DFT results

| Crystal | System | Functional | Remark | ¹¹⁵In C_Q [MHz] | Quadrupolar asymmetry |
|---|---|---|---|---|---|
| a-InGaZnO4 (cooling rate 270 K/ps) | In atom (neighbours O at 2.11, 2.19, 2.21, 2.23 and 2.41 Å; H at 1.76 Å; nearest metal Ga at 3.01 Å; 1.76 Å from the defect) at interstitial H (charge -1; as H on metal; nearest metals In at 1.8 Å, In at 2.8 Å, Zn at 3.1 Å, Ga at 3.1 Å and Zn at 3.3 Å) | HSE06 on r2SCAN geometries | such values missed their lab check, which had only other elements; a learned potential made the glass; usually not the lowest form at this charge | -337 | 0.21 |